Simulation summary

Calculations on CdTh(PO₄)₂ (#7) with r2SCAN yield a density of 6.18 g/cm³, an energy above competing phases of 19 meV/atom and a cohesive energy of 5.82 eV/atom. With r2SCAN, we obtain for LiZr₂RhIn₂ (#123) a density of 7.54 g/cm³, an energy above competing phases of 98 meV/atom, a cohesive energy of 4.36 eV/atom and a states at Fermi level of 0.76 per eV per atom. Calculations on Ca₂C₃ (#12) with r2SCAN yield a density of 2.65 g/cm³, an energy above competing phases of -147 meV/atom and a cohesive energy of 5.68 eV/atom. Calculations on Be3As2 (I-42d) with r2SCAN+rVV10 yield a density of 4.01 g/cm³, an energy above competing phases of -31 meV/atom and a cohesive energy of 3.73 eV/atom. Calculations on L12 TaIr3 (Pm-3m) with r2SCAN yield a density of 21.24 g/cm³, an energy above competing phases of -160 meV/atom, a cohesive energy of 8.08 eV/atom and a states at Fermi level of 0.28 per eV per atom. Measurements on TaIr3 (Pm-3m) find a density of 20.6 g/cm³ (approximate). With r2SCAN+rVV10, we obtain for Ra2BiAcO6 (Fm-3m) a density of 8.97 g/cm³, an energy above competing phases of 16 meV/atom and a cohesive energy of 5.25 eV/atom. Calculations on Mg₃Ti₂B₁₀ (#65) with r2SCAN yield a density of 3.39 g/cm³, an energy above competing phases of 49 meV/atom, a cohesive energy of 5.60 eV/atom and a states at Fermi level of 0.23 per eV per atom. Calculations on La₂In₂Bi (#194) with r2SCAN+rVV10 yield a density of 7.23 g/cm³, an energy above competing phases of 111 meV/atom, a cohesive energy of 4.08 eV/atom and a states at Fermi level of 0.71 per eV per atom. Calculations on Li₆PCl₃ (#156) with r2SCAN yield a density of 1.58 g/cm³, an energy above competing phases of 45 meV/atom and a cohesive energy of 3.19 eV/atom. Calculations on Pm₂GeBr₂ (#166) with optB86b-vdW yield a density of 5.70 g/cm³ and an energy above competing phases of -32 meV/atom. With r2SCAN, we obtain for orthorhombic perovskite calcium titanium trioxide a density of 4.05 g/cm³, an energy above competing phases of -32 meV/atom and a cohesive energy of 6.51 eV/atom. Measurements on it find a density of 4.1 g/cm³ (orthorhombic phase II, 298 K). With r2SCAN+D4, we obtain for scandium oxide bromide (#59) a density of 3.83 g/cm³ and an energy above competing phases of -32 meV/atom. With r2SCAN+rVV10, we obtain for Pt2H (Cm) a density of 18.16 g/cm³, an energy above competing phases of 59 meV/atom, a cohesive energy of 4.80 eV/atom and a states at Fermi level of 0.63 per eV per atom. With r2SCAN, we obtain for NaCaNi2N2 (P-4m2) a density of 4.01 g/cm³, an energy above competing phases of 46 meV/atom, a cohesive energy of 4.08 eV/atom and a states at Fermi level of 0.36 per eV per atom. With r2SCAN, we obtain for LiLuPb (#186) a density of 9.57 g/cm³, a cohesive energy of 3.47 eV/atom and a states at Fermi level of 0.183 per eV per atom. Calculations on Sc3Ni15Rh5P6 (R3m) with PBEsol yield a density of 8.08 g/cm³ and a states at Fermi level of 0.60 per eV per atom. With r2SCAN, we obtain for T′-La₂PdO₄ (#139) a density of 7.16 g/cm³, an energy above competing phases of 43 meV/atom, a cohesive energy of 6.15 eV/atom and a states at Fermi level of 0.39 per eV per atom. Measurements on La2PdO4 (I4/mmm) find a density of 7.177 g/cm³ (powder, X-ray). With r2SCAN+D4, we obtain for zirconium(III) chloride (#167) a density of 2.89 g/cm³, an energy above competing phases of 18 meV/atom and a states at Fermi level of 0.05 per eV per atom. In the lab, ZrCl3 (phase not stated) shows a density of 3.05 g/cm³. Calculations on Zr₃Ge (#223) with PBEsol yield a density of 7.27 g/cm³ and a states at Fermi level of 1.42 per eV per atom. Calculations on RbB₂F₇ (#1) with r2SCAN yield a density of 2.67 g/cm³ and a cohesive energy of 5.08 eV/atom. Calculations on dithallium sulfide (#164) with r2SCAN+rVV10 yield a density of 8.13 g/cm³, an energy above competing phases of 18 meV/atom, a cohesive energy of 2.99 eV/atom and a states at Fermi level of 0.06 per eV per atom. Experimentally, Tl2S (R-3) has a cohesive energy of 2.52 eV per atom (heats of formation). Experimentally, Tl2S (carlinite, R-3) has a density of 8.39 g/cm³ (single crystal). With r2SCAN, we obtain for KBa₂ (#194) a density of 2.30 g/cm³, a cohesive energy of 1.45 eV/atom and a states at Fermi level of 1.047 per eV per atom. With r2SCAN, we obtain for LiYb2Pt2 (Immm) a density of 12.27 g/cm³, an energy above competing phases of -11 meV/atom, a cohesive energy of 4.41 eV/atom and a states at Fermi level of 1.77 per eV per atom. With r2SCAN+D4, we obtain for bismuth(III) bromide (#63) a density of 6.19 g/cm³ and an energy above competing phases of 38 meV/atom. Experiment gives BiBr3 (P21/c) a density of 5720 kg/m³, or 5.72 g/cm³ (298 K). With r2SCAN+rVV10, we obtain for TlSbO₃ (#163) a density of 7.21 g/cm³, an energy above competing phases of -82 meV/atom and a cohesive energy of 4.17 eV/atom. Calculations on CsPdTe₂ (#12) with r2SCAN+rVV10 yield a density of 5.65 g/cm³, an energy above competing phases of 36 meV/atom and a cohesive energy of 3.29 eV/atom. Calculations on rock-salt yttrium monotelluride (#225) with r2SCAN yield a density of 6.14 g/cm³, a cohesive energy of 4.71 eV/atom and a states at Fermi level of 0.573 per eV per atom. Calculations on CsHgBr₃ (#152) with r2SCAN+rVV10 yield a density of 5.30 g/cm³, an energy above competing phases of -10 meV/atom and a cohesive energy of 2.38 eV/atom. With r2SCAN, we obtain for rhombohedral Ba₂BiTaO₆ a density of 8.00 g/cm³, an energy above competing phases of 8 meV/atom and a cohesive energy of 5.88 eV/atom. With r2SCAN, we obtain for Pd₄PbAs₃ (#44) a density of 9.68 g/cm³, an energy above competing phases of 18 meV/atom, a cohesive energy of 3.82 eV/atom and a states at Fermi level of 0.39 per eV per atom. Calculations on LaAlN₂ (#15) with r2SCAN yield a density of 5.09 g/cm³ and a cohesive energy of 5.57 eV/atom. Calculations on CaNiBN (#129) with r2SCAN yield a density of 4.40 g/cm³, an energy above competing phases of -59 meV/atom, a cohesive energy of 5.41 eV/atom and a states at Fermi level of 0.12 per eV per atom. When CaNiBN (P4/nmm) is measured, the density is 4.309 g/cm³ (tetragonal, from X-ray cell).